| Compound | Symmetry | Case | Functional | Remark | Result |
|---|---|---|---|---|---|
| wurtzite AlN | - | interstitial Mo (Mo_i) diffusion, 2+ charge state, unpaired electrons: 2 | RPA+ on r2SCAN's orbitals | this method missed its lab check | energy barrier for diffusion within the (0 0 1) plane 2.36 eV |
| hexagonal ruthenium boride Ru7B3 | P63mc | Ru vacancy diffusion, path: the easiest | r2SCAN on a learned potential's paths | - | migration energy barrier 2.32 eV |
| bcc Ta | - | interstitial He (He_i) diffusion | r²SCAN | - | three-dimensional migration energy 0.10 eV |
| zinc-blende CdTe | - | interstitial Br (Br_i) diffusion, 1- charge state | r²SCAN | - | three-dimensional migration energy 0.73 eV |
| tetragonal BaO3Ti | P4mm | interstitial Ba (Ba_i) diffusion, ion charge: 2, path: the easiest | r2SCAN on a learned potential's paths | - | migration energy barrier 0.44 eV |
| hexagonal La2O3 | - | interstitial Ge (Ge_i) diffusion, 4+ charge state | HSE06 | The lowest form's or the saddle's largest moves, in the smaller cell and then in HSE06, add up to over 0.8 Å, so HSE06's value is less sure | migration energy barrier E_m parallel to the (0 0 1) plane 1.47 eV |
| rhombohedral FOY | - | F vacancy diffusion, 1+ charge state | RPA+ on r2SCAN's orbitals | not checked against measurements | hopping barrier ΔE_m for the shortest site-to-site jump (2.58 Å) 0.13 eV |
| MAX-phase CGaV2 | - | vanadium vacancy diffusion, path: the easiest | r2SCAN on a learned potential's paths | - | migration energy barrier 3.78 eV |